First-principles data

Within strained cells' levels (r2SCAN, without spin-orbit coupling), orthorhombic InCaBr3 [Cmcm, #63] is found to have an electrons' deformation potential of 3.4 eV.